Calculated properties

Q: What does mBEEF give for In substituting for Sc in ScZrTe [P4/nmm] (1 in 8) (remark: doubtful: it includes the strain energy of another functional's geometry)?
A: The substitutional energy is 2.42 eV.

Q: What does MACE-MPA-0 (machine-learned potential) give for Si_B in a sheet of BSe (on 1 of 32 sublattice sites)?
A: The substitutional energy is 0.46 eV.

Task: estimate the r2SCAN result for In_Au in NbAu2 [#191] (on 1 of 18 sublattice sites) (remark: doubtful).
Answer: substitutional energy 0.61 eV

Q: What does r2SCAN give for Te_Se in Ag2CdSiS2Se2 [#5] (on 1 of 8 sublattice sites)?
A: The substitutional energy is 0.57 eV.

Task: estimate the PBEsol result for Bi_Cd in Ca2CdAsSb [#36] (on 1 of 6 sublattice sites).
Answer: substitutional energy 1.80 eV

Q: What does HSE06 give for Zn_Cu in TiAgCu4 [#216] (on 1 of 16 sublattice sites)?
A: The substitutional energy is -0.32 eV.

Task: estimate the MACE-MPA-0 (machine-learned potential) result for Ti_Nb (next to 2 As and 4 P) in TaNbAsP [#1] (on 1 of 12 sublattice sites).
Answer: substitutional energy -0.37 eV

Task: estimate the HSE06 result for Sb_Te (next to 3 Cd and 1 Mg) in Mg3Cd3S4Te2 [#156] (on 1 of 8 sublattice sites) (remark: doubtful: it includes the strain energy of another functional's geometry).
Answer: substitutional energy 1.70 eV